Computed values

crystal  space group  theory  σ_abs/V for a small spherical nanoparticle in water at λ = 400–700 nm [μm²/μm³]  σ_abs/V for a small spherical nanoparticle in water at λ = 700–1350 nm [μm²/μm³]
Y2InGe2  Cmmm  r²SCAN  16  4.6